Computed values

We ran RPBE on an individual Cu adatom at the Ru(0001) B-step with triangular microfacets (remark: the same calculation in r2SCAN+rVV10 missed its lab check on metal adatoms) and found that its adsorption energy at the step's foot, from the free atom (negative if bound) is -3.166 eV.